Simulation summary

According to DFT (PBE), monoclinic palladium nickel telluride (PdNiTe₄) in #10 has a density of states within about 0.2 eV of the Fermi level of 0.487 states/eV per atom.